DFT results

YAl₃N₄ (Cm, No. 8), Pb replacing Al, ordered alloy, Wyckoff position 2a, coordinated by 4 N at an average distance of 1.96 Å by DD-RSH-CAM (remark: a charge may not be stable; this method missed its lab check on levels) -> zero phonon line (hole capture at charge 0) 2.52 eV, relaxation energy (hole capture at charge 0) 0.96 eV, mean phonon energy (hole capture at charge 0) 53 meV, lower bound on the Huang Rhys factor (hole capture at charge 0) 18.0, classical barrier to nonradiative capture (hole capture at charge 0) 0.64 eV, emission peak if radiative (hole capture at charge 0) 1.57 eV
zircon-type HfSiO₄, W replacing Si by DD-RSH-CAM -> zero phonon line (electron capture at charge +2) 4.60 eV, relaxation energy (electron capture at charge +2) 1.44 eV, mean phonon energy (electron capture at charge +2) 96 meV, lower bound on the Huang Rhys factor (electron capture at charge +2) 15.0, classical barrier to nonradiative capture (electron capture at charge +2) 1.74 eV, emission peak if radiative (electron capture at charge +2) 3.16 eV